Calculated properties

## Ba5Sb3 in #193
r²SCAN+rVV10 results
electron effective mass: 0.66 mₑ

## CaMn2AsO4 in #5
r²SCAN+U results
electron effective mass: 0.90 mₑ

## Cs2LiMn(CN)6 in C2/m
r2SCAN meta-GGA results
electron effective mass: 4.30 mₑ

## Cs2BiF6 in #225
r2SCAN meta-GGA results
electron effective mass: 7.20 mₑ